Formula; Symmetry; Case; Method; Remark; Result
CaAu2Sn2; P21/m; on the lattice of BaAu2Sn2; DFT-PBEsol; -; density of states within about 0.2 eV of the Fermi level 0.466 states/eV per atom
rhombohedral In5N4P; No. 160; -0.75% axial strain in the [0001] direction; rev-vdW-DF2; -; density of states within about 0.2 eV of the Fermi level 0.065 states/eV per atom
monoclinic InGaSSe2; No. 9; -; r2SCAN+D3(BJ)-ATM; doubtful: it includes the strain energy of another functional's geometry; formation energy -0.73 eV/atom
trigonal Sn4TiS4Se6; No. 156; +2.25% equibiaxial strain in (0001); HISS; -; theoretical band gap 1.34 eV
tetragonal Zr2Ge; No. 129; -; DFT-HSE06; without LO-TO splitting; highest zone-center phonon frequency 270 cm-1
rhombohedral InAlS3; No. 161; -; DFT-r2SCAN; -; bulk modulus 91 GPa
YSbO4; I41/amd; -; MACE-MPA-0 (machine-learned potential); -; bulk modulus 117 GPa
cubic cuprous oxide (Cu2O); No. 224; (110) plane strained biaxially by +3%, remaining dimensions unchanged; PBEsol+U; -; "energy relative to the unstrained cell 15.48 meV/atom; mean in-plane stress, positive in tension 6.489 GPa"
tetragonal BaAl4Ge2Si; No. 123; -; DFT-r2SCAN; -; density of states within about 0.2 eV of the Fermi level 0.350 states/eV per atom
Cs4BaSr3Bi4; I-42m; -0.8% biaxial strain in the (001) plane; DFT-PBEsol; -; "energy relative to the unstrained cell 0.418 meV/atom; mean in-plane stress, positive in tension -0.171 GPa"
trigonal RbRhS2; No. 164; -; r2SCAN+D3(BJ)-ATM; -; static dielectric constant 10.7
cubic CaZn2La; No. 225; -; DFT-PBEsol; -; "density of states within about 0.2 eV of the Fermi level 0.728 states/eV per atom; Drude plasma energy (mean over directions) 4.509 eV; resistivity times mean free path, ρλ (mean over directions) 13.20 10⁻¹⁶ Ω m²"
monoclinic Cs3KAu2AsP; No. 6; +1% equibiaxial strain in (001); DFT-PBEsol; without LO-TO splitting; highest zone-center phonon frequency 295 cm-1
tetragonal VPdNi2Ge2; No. 99; pressure: 5 GPa; PET-OMAD-S (machine-learned potential); -; volume 12.8 Å³/atom
tetragonal Nb3Au2; No. 139; -1.5% axial strain in the [100] direction; DFT-HSE06; -; lowest optical phonon at the zone centre (negative if imaginary) 94.33 cm⁻¹
Ta4W; R-3m; on the lattice of V4W; DFT-r2SCAN; -; density of states within about 0.2 eV of the Fermi level 0.758 states/eV per atom